First-principles data

GaN (gallium nitride), complex formed by a Li atom occupying a Ga lattice site and a Mn atom occupying a Ga lattice site, charge 0, spin 1, about Cs symmetry, nucleus: Li with 4 N at 1.98 to 2.27 Å, part of the defect, 3.24 Å from the atom with the most spin / DD-PBE0 on HSE06 geometries / ⁷Li isotropic hyperfine coupling constant: 0.72 MHz / anisotropic ⁷Li hyperfine constant b (A∥ = a + 2b): 0.89 MHz / ⁷Li quadrupolar coupling constant CQ: -0.26 MHz / Voronoi spin population of the atom: 0.003 electrons